DFT results

Nb₃VO₁₀ (P1, #1) by HSE03 → E_mix (ref. V₂O₅ and Nb₂O₅, both Cc) -13.18 meV/atom